First-principles data

Fr2TaSCl5 [I4mm] by r2SCAN+rVV10 -> mean electron effective mass 2.30 m_e
SrFe₃Cr₉O₁₉ (strontium iron chromium oxide) [P6₃/mmc] by r2SCAN+U -> mean electron effective mass 5.60 m_e
Ag₂MnGeS₄ [I4̄2m] by DFT (r2SCAN) -> mean electron effective mass 0.34 m_e
Na₂AgCaBr₅ (sodium silver calcium bromide) [Cmc2₁] by r2SCAN+rVV10 -> mean electron effective mass 0.37 m_e
SrCa₅P₄ (strontium calcium phosphide) [C2/m] by r2SCAN+rVV10 -> mean electron effective mass 0.75 m_e
CuZnP₂O₇ [P1̄] by DFT (r2SCAN) -> mean electron effective mass 27.00 m_e
spinel cadmium indium selenide by r2SCAN+rVV10 -> mean electron effective mass 0.08 m_e; vs experiment: CdIn2Se4 (α, P-42m): electron mass = 0.15 m_e (300 K, thermoelectric power)
K₃SnGe₂Br₉ [P3̄m1] by r2SCAN+rVV10 -> mean electron effective mass 0.25 m_e